First-principles data

## monoclinic IGZO (InGaZnO4) (#10), Mg–F defect pair (Mg_{Zn}–F_{i}), Ga and Zn ordered in rows, charge 0, spin 1/2, about C1 symmetry, nucleus: Ga with 5 O at 1.88 to 2.12 Å, 3.55 Å from the atom with the most spin
r²SCAN on HSE06 geometries results
remark: a lower, rearranged state exists
site spin magnetisation (Voronoi-cell integration): 0.001 electrons

## 4H-silicon carbide (#186), substitutional W impurity at the Si site (WSi), 4H polytype, charge +2, on the Si site with 4 C at 1.88 to 1.89 Å, atom: W with 4 C at 1.96 Å, part of the defect
PBEsol ΔSCF on r²SCAN geometries results
remark: such values missed their lab check, which had only other elements
W 4f core-level shift with respect to the tungsten interstitial in the 0 charge state: 3.70 eV

## α-cristobalite SiO2(101) slab with 4.9 surface NH2 sites per nm², reaction N-H* + ZrCl4 → N-ZrCl3* + HCl (first ligand exchange), computational cell spanning 1.63 nm^2
transition-state theory on HSE06-D3(BJ)//r²SCAN+rVV10 results
remark: r2SCAN+rVV10 missed its lab check on barriers; the products lie above the transition state; the surface is metastable, as it has a lower form
log10 of the first-order rate constant in s⁻¹ for barrier crossing from the adsorbed state at 100 °C: -1.5
log10 of the first-order rate constant in s⁻¹ for barrier crossing from the adsorbed state at 200 °C: 1.4
log10 of the first-order rate constant in s⁻¹ for barrier crossing from the adsorbed state at 300 °C: 3.2
log10 of the first-order rate constant in s⁻¹ for barrier crossing from the adsorbed state at 400 °C: 4.5

## aqueous cleavage of the Ge-Si bond of Ge(OSiH3)2(SiH3)-SiH3 (a cluster model of SiGe under its native oxide) by water, neat H₂O, direct path not via an adduct, 3 added explicit H₂O
ωB97M-V/SMD//B3LYP-D4 results
remark: this method missed its lab check
free energy of the pre-reaction complex with respect to the isolated reactants at 25 °C: 21.4 kJ/mol
Gibbs free energy of the first transition state (Ge–O formation, Ge–Si cleavage and H transfer) relative to the separated reactants at 25 °C: 157.9 kJ/mol
Gibbs free energy of the intermediate (bond cleaved, new group on the central atom) relative to the separated reactants at 25 °C: 154.2 kJ/mol
G_rel of the product complex (25 °C, reference: infinitely separated reactants): -8.4 kJ/mol

## single HCl molecule on a suspended graphene membrane with a nanopore left by one missing six-membered ring and 6 nitrogen atoms replacing the rim carbons
transition-state theory on rev-vdW-DF2 on r²SCAN+rVV10 geometries results
remark: not checked against measurements; rough, by a factor of ten or more; no tunnelling
log10 of the through-sheet barrier-crossing rate (s⁻¹ per pore, from the gas phase at 1 bar, 25 °C): -7.6
log10 of the through-sheet barrier-crossing rate (s⁻¹ per pore, from the gas phase at 1 bar, 400 °C): -0.8

## wurtzite AlN with Ca on 8.33% of the cation sites and Si on 8.33% of the cation sites, stress-free, one quasi-random Al40Ca4Si4N48 cell
LDA results
remark: the same calculation in r2SCAN+rVV10 missed its lab check
kt^2: 8.6 %

## [CuF(H2O)5]⁺(aq), oct., spin mult. 2
B3LYP-D4/C-PCM with no outer waters results
maximum harmonic vibrational wavenumber: 3842 cm-1

## Ru (0001), bare, reaction Hf(NMe2)4 → Hf(NMe2)3* + NMe2* (Hf(NMe2)4 = tetrakis(dimethylamido)hafnium) at a full inhibitor layer of 1,3-dimethylimidazol-2-ylidene (bound by IMe → C5H7N2* + ½ H2; 3.8 per nm²), less one molecule per cell,, 1.57 nm² periodic slab model
r²SCAN+rVV10 results
remark: not checked against measurements; from a constrained structure, not a true saddle
apparent barrier (transition state vs. separated reactants): 4.27 eV
ΔE‡ (from the adsorbed state): 5.35 eV
change in transition-state energy due to the inhibitor (inhibited − uninhibited, most favorable site on each): 7.46 eV

## α-AlF3(01-12) at its fivefold site, reaction Al* + 3 F* + 3 NH3(g) → Al vacancy + Al(NH2)3(g) + 3 HF(g) at a top Al atom (originally bonded to 5 F), 1.92 nm² cell
HSE06-D3(BJ)//r²SCAN+rVV10 results
remark: r2SCAN+rVV10 missed its lab check on which materials etch
overall energy of reaction per atom etched: 8.09 eV

## the reaction Sc(C2H5)Cl2* → Sc(C2H4)Cl2* + H* on Al/Sc-terminated Al3Sc(111)
rev-vdW-DF2 results
remark: the barrier may be too low, as DFT didn't follow the whole path
transition-state C–H bond length for the bond being broken: 1.65 Å
ν_imag of the transition state (magnitude, slab frozen): 769 cm-1
net Bader charge of the adsorbate at the transition state: -0.65 e
E_ZPE(TS) − E_ZPE(IS): -0.16 eV

## NiAl(110) + 26.0 F/nm² (adsorbed on the bare surface), removal of one surface atom as NiF2(g), in-plane supercell area: 0.92 nm2
r²SCAN+rVV10 results
remark: not checked against measurements; a rebuilt layer, which a real surface needn't reach; an upper bound
removal energy of the most easily removed site found, with surface species providing any ligands: 6.82 eV

## the gas-phase dissociative ionization e⁻ + HOBr → OH⁺ + Br + 2 e⁻
CCSD(T)//ωB97X-D3(BJ) results
remark: not checked against measurements
0 K thermochemical limit for the reaction: 14.99 eV

## isolated slab with 6 metal-atom layers built from bulk P21/c Hf0.5Zr0.5O2 in the (001) orientation, alternating planes of hafnium and zirconium, uptake of 2 H2O per 27 Å² cell on each face
one-shot HSE06 on r²SCAN+rVV10 orbitals and geometries results
remark: the same calculation in r2SCAN+rVV10 missed its lab check
surface energy σ (mean of both faces, relative to the crystal and free H2O at 0 K): 0.03 J m⁻²
ΔE_ads per H2O vs. the bare slab (exothermic if negative): -1.256 eV

## gas-phase ion-pair formation e⁻ + GaMe(AsH3) → Ga(AsH3)⁺ + CH3⁻ + e⁻
r²SCAN-D4//ωB97X-D3(BJ) results
remark: not checked against measurements
0 K thermochemical limit for the reaction: 8.06 eV

## surface reaction MoOI2_ads → MoOI_ads + I_ads on single-crystal Mo(321)
optB88-vdW//rev-vdW-DF2 results
remark: the same calculation in rev-vdW-DF2 missed its lab check; a bond is so stretched that an adsorbate may be little more than its pieces
Ea from the adsorbed reactant: 0.04 eV

## bare α-Al2O3(0001), ligand transfer O* + CF4 → O-CF3* + F*, which hands F to a top Al atom (originally bonded to 3 O), 1.37 nm² cell
r²SCAN+rVV10 results
remark: not checked against measurements
ΔE‡ relative to the adsorbed state: 1.69 eV
energy of the transition state relative to the isolated reactants: 1.23 eV
overall barrier height, max(Ej − Ei) for state j after state i: 1.69 eV

## the 180° domain wall on (010) in polar orthorhombic (Pca21) ZrO2, with the tetragonal pattern reversed and the polar layers shifted by half a cell, strained across the polar axis by -3% along a and 0% along b
HSE06 on r²SCAN+rVV10 geometries results
remark: not checked against measurements
calculated band-gap energy (of a single domain, on the supercell's k-mesh): 5.57 eV
calculated band-gap energy (with the walls, on the supercell's k-mesh): 5.24 eV
ΔE_VBM relative to a single domain: 0.07 eV
conduction-band edge shift relative to a single domain: -0.26 eV

## gas-phase reaction Ge(NMe2)4 + H2S → Ge(NMe2)3(SH) + HNMe2
CCSD(T)//PBE0-D3(BJ) results
remark: not checked against measurements; the barrier from the reactants' complex may be much higher
one-step activation enthalpy at 298 K relative to the separated reactants: 63.3 kJ/mol

## ligand redistribution ScCl3(g) + AlH3(g) → ScHCl2(g) + AlH2Cl(g)
r²SCAN-D4//ωB97X-D3(BJ) results
remark: not checked against measurements
ΔHr(T = 298 K): 61.9 kJ/mol

## Co(CH3NC(CH3)NCH2)/CoSi(100) (Co/Si-terminated)
RPBE//rev-vdW-DF2 results
remark: the same calculation in rev-vdW-DF2 missed its lab check
formation energy w.r.t. Co(s) + CH4(g) + NH3(g) + H2(g): 5.79 eV

## B- and P-doped silica glass with B:P:Si = 3:2:14 (simulated as Si28B6P4O75), reaction B-O + H2O → B-OH + H-O of one molecule with one B-O bond, one typical site, d(B–O) = 1.37 Å, ∠B–O–Si = 138°, attacked B coordination 3 O, leaving O coordination 1 B + 1 Si
rev-vdW-DF2 on r²SCAN+rVV10 geometries results
remark: the same calculation in r2SCAN+rVV10 missed its lab check on reaction energies; the glass is a bond-switching model
product-state energy with the free molecule plus empty glass as the zero of energy (negative = more stable): -0.13 eV

## interstitial O in a non-crystalline In-Ga-Zn mixed oxide (In:Ga:Zn = 2:1:3 by moles of metal), site-averaged value
r2SCAN results
remark: a learned potential made the glass; not checked against measurements, and a related check on crystals missed
(0/-2) charge transition level above the VBM: 0.45 eV

## O-vacancy defect in a-In-Ga-Zn-O of metal composition In:Ga:Zn = 5:1:6 (atomic), sample #7 (162 atoms), Fermi level at the CBM, relative to ½O2
HISS results
remark: a learned potential made the glass; not checked against measurements; corrected for the glass's own relaxation
formation energy at the most stable site in charge state +2: 2.31 eV

## the gas-phase dissociation HfCl3(NH3) → HfCl2(NH3) + Cl
r²SCAN-D4//ωB97X-D3(BJ) results
remark: not checked against measurements
dissociation energy at 0 K: 5.49 eV

## substitutional chlorine impurity (Cl_O) in an amorphous oxide of In and Ga in the atomic ratio 3:1, on a threefold-coordinated O site with Ga (1.84, 1.88 Å) and In (2.18 Å) neighbors in the pristine host
HSE06 results
remark: a learned potential made the glass; not checked against measurements; one site in one model; the ion has left its site, so it's more like an interstitial near a neutral vacancy
(+1/-1) charge transition level below the CBM: -0.74 eV

## antiparallel bilayer HfSe2 halfway between the AbC AcB and AbC BaC stackings, site letters run upward, cations lowercase and anions uppercase, external field D/ε0 measured along the upward surface normal, nuclei fixed
LDA results
remark: not checked against measurements; rough where the gap nearly closes
relative energy ΔE at 2 V/nm (reference: AbC AcB stacking): 13.57 meV per unit cell

## gaseous In(O2CH)2⁺, singlet, cation of: bis(formato)indium
ωB97X-D3(BJ) results
In partial atomic charge (Hirshfeld): 1.10 e
Hirshfeld charge on each formato ligand: -0.05 e

## pristine Cu(111) compared to a-SiO2 with a surface OH density of 4.1 per nm², initial uptake of tetrakis(dimethylamido)hafnium after the inhibitor benzotriazole (100 Pa; a full layer wherever it stays), gas-phase precursor at a pressure of 10 Pa
transition-state theory on rev-vdW-DF2//r²SCAN+rVV10 (no better than guessing on published processes) results
remark: this method missed its lab check on sticking probabilities; first steps on ideal surfaces, not a film's selectivity; one patch of a glass that a learned potential made; the slab has a lower form; this approach missed its lab check on selectivity; uptake on Cu(111) is rough; uptake on SiO2 may be too low
log10[uptake rate on Cu(111) / uptake rate on SiO2] at 150 °C: -37.3
log10[uptake rate on Cu(111) / uptake rate on SiO2] at 250 °C: -30.3
log10[uptake rate on Cu(111) / uptake rate on SiO2] at 350 °C: -25.5

## SiCl3CH3* → CH3* + SiCl3* reaction on silicon-terminated MnP-type RhSi(011) (axes b < a < c)
rev-vdW-DF2 results
remark: not checked against measurements
reaction energy for separately adsorbed reactants and products: -0.93 eV

## interstitial O in amorphous In-Ga-Zn oxide (In:Ga:Zn = 3:2:1), at a site where it rests at charge 0 as a peroxide ion, with O bonded to In at 2.13 Å, In at 2.27 Å, and O bonded to In at 2.23 Å, In at 2.25 Å, In at 2.34 Å
r2SCAN results
remark: a learned potential made the glass; not checked against measurements, and a related check on crystals missed; a single hole may be bound too weakly; one site in one model
effective Hubbard correlation energy U of the defect: -0.20 eV

## β-silicon nitride, substitutional S impurity at the N site (SN), ground-state configuration in each charge state
HSE06 results
remark: a doubtful state; its two charges lie on unlike sites or axes; not checked against measurements
(-1/-3) charge transition level above the VBM at -1.5% hydrostatic volume change: 4.588 eV
(-1/-3) charge transition level above the VBM at +1.5% hydrostatic volume change: 4.777 eV
CTL (-1/-3) referenced to the valence band edge, -2% in-plane biaxial strain on (001): 4.100 eV
CTL (-1/-3) referenced to the valence band edge, +2% in-plane biaxial strain on (001): 5.253 eV
(-1/-3) charge transition level above the VBM at -1% strain under uniaxial stress along [100], most favorable defect orientation: 4.601 eV
(-1/-3) charge transition level above the VBM at +1% strain under uniaxial stress along [100], most favorable defect orientation: 4.769 eV

## wurtzite aluminum nitride, substitutional Ti impurity at the Al site (TiAl), charge state q = 0, spin S = 1/2, defect density 1×10²⁰ cm⁻³
r²SCAN + T-matrix and Boltzmann transport results
remark: this method missed its lab check; leaves out scattering by the defect's spin or reorientation
mode-averaged phonon scattering rate at 2 THz due solely to defect-induced mass disorder: 0.073 ns⁻¹
mode-averaged phonon scattering rate at 3 THz due solely to defect-induced mass disorder: 0.43 ns⁻¹
mode-averaged phonon scattering rate at 4 THz due solely to defect-induced mass disorder: 1.7 ns⁻¹
mode-averaged phonon scattering rate at 6 THz due solely to defect-induced mass disorder: 21 ns⁻¹
mode-averaged phonon scattering rate at 8 THz due solely to defect-induced mass disorder: 42 ns⁻¹
mode-averaged phonon scattering rate at 12 THz due solely to defect-induced mass disorder: 32 ns⁻¹